Calculated properties

a mean-field microkinetic model on RPBE//rev-vdW-DF2 (worse than guessing on published processes) run on W thermal ALD on W(110) with W(CH3)6 as the precursor and (CH3)3CNH2 as the co-reactant, doses: 10 Pa for 2 s then 100 Pa for 10 s, with 5 s purges (remark: this model missed its lab check; the model has no sink for the precursor's carbon, so any that stays limits growth; saturation is unsure, as dense layers rebuild the surface; no growth of W, with solid WC favoured; that may be false, as this functional puts deposition too far uphill) finished: net W deposition per ALD cycle at 300 °C = 0.00 atoms/nm², net W deposition per ALD cycle at 400 °C = 0.00 atoms/nm²